According to r²SCAN, an O atom (bonded to 3 In and 1 Zn; 3.79 Å from the defect) at an O vacancy holding two H (charge +2; as one H on metal and a hydroxyl; the missing O was bonded to 1 In, 1 Ga and 1 Zn; nearest metals Zn at 1.9 Å, In at 2.1 Å, Ga at 2.7 Å, Zn at 3.4 Å and Zn at 3.4 Å) in low-density non-crystalline InGaZnO4 (mass density 5.53 g/cm³) (remark: such values missed their lab check; a learned potential made the glass) has a NQCC C_Q for ¹⁷O of 2.28 MHz and a η (EFG) of 0.59.